DD-PBE0 on HSE06 geometries run on monoclinic ZrO2 (P21/c), Sr on Zr's site next to Ta on Zr's site, charge -2, spin 1/2, about C1 symmetry, nucleus: Zr with 7 O at 1.99 to 2.32 Å, 3.92 Å from the atom with the most spin (remark: hardly checked against measurements for such a metal; the isotropic part is numerically unsure by about 3 MHz; the isotropic part lacks core polarization) finished: isotropic ⁹¹Zr hyperfine coupling a = 6.84 MHz
PBEsol on HSE06 geometries run on HfZrO4 (Pc, no. 7), Co substituting for Hf (Co_{Hf}), polar orthorhombic phase, Hf and Zr in alternate (001) planes, charge -2, spin 3/2, about C1 symmetry, nucleus: Zr with 7 O at 1.98 to 2.29 Å, 3.6 Å from the atom with the most spin (remark: hardly checked against measurements for such a metal; the isotropic part is numerically unsure by about 3 MHz; the isotropic part lacks core polarization) finished: isotropic ⁹¹Zr hyperfine coupling a = -0.91 MHz